Calculations on perovskite SrHfO3 with 2 Y substituting for Hf and 1 O vacancy per 8 formula units (lowest-energy config. found, stress = 0, SG Pm, pseudocubic a ≤ b ≤ c, single domain, 0 K, const. strain) with r2SCAN+rVV10 with PBEsol's Born charges and ε∞ (remark: this method missed its lab check) yield a mean static permittivity of 26.8, a static permittivity along a of 31.3, a static permittivity along b of 24.5 and a static permittivity along c of 24.7.
With r2SCAN+rVV10, we obtain for the reaction Si2H6(g) → Si2H5* + H* (dissociative adsorption) at the two atoms of one dimer (bare Si and bare Si) on biaxially strained (+1.5%) clean Si(001)-(2×1) (surface cell area 2.44 nm²) (remark: this method missed its lab check on barriers) an activation barrier (from the adsorbed state) of 0.17 eV, a transition-state energy (relative to the separated reactants) of -0.46 eV, a reverse barrier of 2.11 eV and an overall barrier (largest rise from any state to a later one) of 0.17 eV.
Calculations on m-phase Hf0.5Zr0.5O2 with P21/c symmetry (coherent with the (011) plane of the polar phase at -3% biaxial strain, in its own most stable orientation, one SQS supercell (Hf16Zr16O64)) with DFT (LDA) (remark: not checked against measurements) yield a shortest edge of the pseudocubic cell of 5.042 Å, a middle edge of the pseudocubic cell of 5.116 Å and a longest edge of the pseudocubic cell of 5.336 Å.
With ωB97M-V//ωB97X-D3(BJ), we obtain for the gas-phase dissociation AlHEt → AlEt + H (remark: not checked against measurements) a bond dissociation energy at 0 K of 1.88 eV.
Calculations on the reaction N-H* + HfCl4 → N-HfCl3* + HCl at a full inhibitor layer of benzoic acid (bound by PhCOOH + NH2* → C7H5O2* + NH3; 4.3 per nm²), less one molecule per cell, on a-Si3N4 with an areal density of 4.3 per nm² for NH2 and 4.3 per nm² for NH (1.16 nm² supercell, gas pressure 10 Pa) with transition-state theory on r2SCAN+rVV10 (remark: not checked against measurements; its edge-sharing tetrahedra may be unusually reactive; one patch of a glass that a learned potential made; the slab has a lower form; with estimated vibrations) yield a Arrhenius activation energy of the reaction from the adsorbed state (250 °C) of 1.54 eV, a log10 of the prefactor of the reaction from the adsorbed state in s⁻¹ (250 °C) of 10.8, a log10 of the rate constant of the reaction from the adsorbed state in s⁻¹ (250 °C) of -4.1, a log10 of the reverse rate constant in s⁻¹ (250 °C) of 11.1 and a log10 of the reaction probability per collision (250 °C) of -15.8.
Calculations on polar orthorhombic ZrO2 whose cation sites are 3.12% La and 3.12% Ga, with 1.56% of the O sites vacant to compensate (stress-free boundary conditions, one quasirandom Zr30LaGaO63 simulation cell, whole-cell polarization switching that swaps polar and spacer layers) with DFT (LDA) (remark: the same calculation in r2SCAN+rVV10 missed its lab check; real films switch at far lower fields) yield an intrinsic coercive field from the path's steepest slope (forward) of 10.1 MV/cm and an intrinsic coercive field from the path's steepest slope (backward) of 5.3 MV/cm.
With rev-vdW-DF2, we obtain for BH2 adsorbed on Rh(211) a shortest bond from adsorbate B to surface Rh of 2.09 Å, a shortest bond from adsorbate H to surface Rh of 1.87 Å and a longest B-H bond length within the adsorbate of 1.37 Å.
With rev-vdW-DF2, we obtain for CH3CC adsorbed on an aluminum-terminated γ-TiAl(110) slab a shortest bond from adsorbate C to surface Ti of 2.04 Å, a shortest bond from adsorbate C to surface Al of 2.06 Å, a longest C-C bond length within the adsorbate of 1.52 Å and a longest C-H bond length within the adsorbate of 1.11 Å.
With HSE06 (relaxed in HSE06), we obtain for Cl interstitial in an amorphous Ga-Zn mixed oxide (Ga:Zn = 1:2 by moles of metal) (site optimized at q = -1 to chloride, Cl bound to Zn neighbors at 2.34 Å, 2.39 Å and 2.55 Å, εF at the CBM, Cl chemical potential from ½Cl2) (remark: a learned potential made the glass; not checked against measurements; one site in one model) a formation energy (charge -1) of -1.29 eV.
Calculations on gaseous FeI2 (name: iron diiodide) with B2GP-PLYP-D3(BJ)//ωB97X-D3(BJ) (remark: not checked against measurements; a ground state's spin is unsure) yield an adiabatic ionization energy of 9.16 eV.
Calculations on the aqueous cleavage of the Si-O bond of SiF2-O in the ring SiF2O(SiH2O)4 (a cluster model of SiO2) by HF2⁻ (3 additional explicit water molecules, 1 M etchant, associative mechanism) with LC-ωPBE-D3(BJ)/SMD//B3LYP-D4 (remark: this method missed its lab check; the change with temperature is unreliable) yield a log10 of the Eyring rate per bond in s⁻¹ (80 °C, 1 mol/L of etchant) of 6.2.
Calculations on a free-standing (101) slab of polar orthorhombic (Pca21) ZrO2 with 8 cation layers (top and bottom surfaces each with 3 adsorbed NH3 per 37 Å² cell, polar direction c) with r2SCAN+rVV10 (remark: not checked against measurements; it may have no barrier to the lower form; only metastable) yield a mean bond length of NH2 bound to 2 cations (at the polarization's negative face) of 2.31 Å, a mean Bader charge of NH2 bound to 2 cations (at the polarization's negative face) of -0.64 e, a mean bond length of NH3 bound to 1 cation (at the polarization's negative face) of 2.40 Å, a mean Bader charge of NH3 bound to 1 cation (at the polarization's negative face) of 0.05 e, a mean bond length of O bound to 2 cations (at the polarization's negative face) of 2.00 Å and a mean Bader charge of O bound to 2 cations (at the polarization's negative face) of -1.27 e.
Calculations on interstitial argon diffusion in zinc-blende silicon carbide (path: the lowest for long-range travel, charge 0) with DFT-PBEsol (remark: not checked against measurements) yield a lowest principal value of the saddle's elastic dipole less the ground state's orientation average (positive if it expands the crystal) of -11.5 eV, a middle principal value of the saddle's elastic dipole less the ground state's orientation average (positive if it expands the crystal) of 4.1 eV and a highest principal value of the saddle's elastic dipole less the ground state's orientation average (positive if it expands the crystal) of 21.2 eV.
Calculations on N2 adsorbed on Mo(110) precovered with 16.9 Si per nm² (1.12 nm² cell) with optB88-vdW//rev-vdW-DF2 (remark: the same calculation in rev-vdW-DF2 missed its lab check on clean surfaces; it binds differently on the clean surface) yield a change in adsorption energy from the clean surface (positive if weaker) of 1.34 eV.
Calculations on a freestanding 1.78-nm-thick (111)-oriented thin film of Ir (iridium) (Fm-3m) (slab of 8 atomic layers, ordered H adlayer (7.8 atoms/nm²) on the top surface, 300 K, transport along [10-1], projected onto atomic spheres) with DFT-r2SCAN yield a share of the ballistic conductance (on the adsorbed H) of 0.1 %, a share of the ballistic conductance (layer 1 from the top) of 12.0 %, a share of the ballistic conductance (layer 2 from the top) of 11.7 %, a share of the ballistic conductance (layer 3 from the top) of 11.4 %, a share of the ballistic conductance (layer 4 from the top) of 11.5 % and a share of the ballistic conductance (layer 5 from the top) of 11.5 %.
With RPBE//rev-vdW-DF2, we obtain for the reaction SiF3CH3* → CH3* + SiF3* on Si-terminated CoSi2(111) an energy of the transition state relative to the gas-phase reactant of 2.56 eV.
With LAK on r2SCAN geometries, we obtain for an In atom (bonded to 6 O; 2.83 Å from the defect) at interstitial H (charge +1; as a hydroxyl; nearest metals In at 2.7 Å, In at 2.7 Å, In at 2.8 Å, In at 3.1 Å and In at 3.3 Å) in non-crystalline In2O3 (remark: such values missed their lab check, which had only other elements; a learned potential made the glass; includes a lasting rearrangement of the glass; the sign means little, as η is near 1) a quadrupole coupling C_Q of ¹¹⁵In of 119 MHz.
With DFT-HSE06, we obtain for the Fe_Si defect in quartz (silica) (P3_221) (charge -1, spin 5/2, about C2 symmetry, nucleus: O with 2 Si at 1.60 to 1.63 Å, 4.03 Å from the atom with the most spin, mean of 2 alike) a principal ¹⁷O hyperfine value (smallest in size) of -0.06 MHz, a principal ¹⁷O hyperfine value (middle in size) of -0.12 MHz, a principal ¹⁷O hyperfine value (largest in size) of -0.72 MHz and a core-polarization part of the isotropic ¹⁷O hyperfine coupling of 0.06 MHz.
Calculations on an N atom (in C2H6N; bonded to 2 C, and to 2 Ru of the surface) of the adsorbed product of the step SiMe3(NMe2) → SiMe3* + NMe2* on bare Ru(0001) (coverage 0.99 per nm²) with PBEsol ΔSCF on r2SCAN+rVV10 geometries (remark: not checked against measurements; the product may have lower forms) yield a core-level N 1s binding-energy shift (relative to N bonded to 2 C and Si in gaseous SiMe3(NMe2), after adding the adsorbate-free surface's work function) of -0.08 eV.
With rev-vdW-DF2, we obtain for the reaction CH3C(CH2)NH2* → CH3C(CH)NH2* + H* on Al/Ni-terminated NiAl(110) (remark: this method missed its lab check) an activation barrier from the adsorbed reactant of 0.68 eV and an energy of the transition state relative to the gas-phase reactant of -0.23 eV.
Calculations on the P_Ge defect in rutile germanium dioxide (P4_2/mnm) (+1 charge state, 1 × 10²⁰ defects per cm³, at 300 K within the relaxation time approximation, excluding scattering by free carriers) with r2SCAN + T-matrix and Boltzmann transport (remark: this method missed its lab check on dopants that give free carriers; the defect's scattering is probably a little low) yield a phonon frequency (below which 50% of the heat is carried) of 3.8 THz and a phonon mean free path (below which 50% of the heat is carried) of 73 nm.
Calculations on InP (indium phosphide) (F-43m) (under uniaxial compression along [100], all other stress components relaxed) with DFT-r2SCAN yield a true compressive stress (at 12% compressive strain) of 5.12 GPa, a true compressive stress (at 14% compressive strain) of 5.61 GPa, a true compressive stress (at 16% compressive strain) of 6.01 GPa, a true compressive stress (at 18% compressive strain) of 6.39 GPa, a true compressive stress (at 20% compressive strain) of 6.69 GPa and a true compressive stress (at 22% compressive strain) of 6.93 GPa.
With ωB97M-V/SMD//B3LYP-D4 with 12 explicit outer waters, we obtain for the aqueous equilibrium [Co(H2O)6]²⁺ + CH4N2S ⇌ [Co(CH4N2S)(H2O)5]²⁺ + H2O (ligand, in any protonation state: thiourea) (remark: this method missed its lab check; the method's mean absolute error on like measurements is 1.8 log units; a structure keeps a stray imaginary mode) a log10 of the binding constant at 25 °C of 0.0 and a standard Gibbs energy of reaction at 25 °C of 0.2 kJ/mol.
Calculations on the vapor-phase ligand metathesis of TaBr5 with AlH(CH3)2 giving TaHBr4 and Al(CH3)2Br with ωB97X-D3(BJ) yield a reaction entropy at 298 K and 1 bar of 14.1 J/(mol K) and a zero-point contribution to the reaction enthalpy of 5.5 kJ/mol.